Formula  Space group  Case  Theory  Remark  Result
Ta<sub>7</sub>Co  #139  -  PBEsol+SOC  -  near-Fermi-level density of states (DOS, window half-width ≈ 0.2 eV) 0.853 states/eV per atom; maximum site-projected spin moment 0.629 μB; largest orbital moment magnitude on any atom 0.059 μB
molybdenum(IV) oxybromide (MoOBr<sub>2</sub>)  #12  under 6 GPa  r²SCAN+rVV10  -  longest O–X distance (X = first-shell neighbor) 1.869 Å; volumetric strain -10.92 %
NaLaSn<sub>2</sub>O<sub>6</sub>  #123  -  SevenNet-l3i5+D3(BJ) (machine-learned potential)  without LO-TO splitting  highest-frequency Γ mode without LO–TO splitting 756 cm⁻¹
V2MoO8  C2/m  at 6 GPa  DFT-r2SCAN  doubtful: the gap is so narrow that the bands may be crossed or inverted  computed min. direct gap 1.157 eV